First-principles data

With r²SCAN-D4/SMD//B3LYP-D4 with no outer waters and a literature proton hydration energy, we obtain for the formation of [TaOF₄(OH)]²⁻(aq) and H⁺(aq) from [TaF₄(OH)₂]⁻(aq) (remark: the same calculation in ωB97M-V/SMD missed its lab check; the method's mean absolute error on like measurements is 4.0 log units) a pKa (25 °C) of 10.7.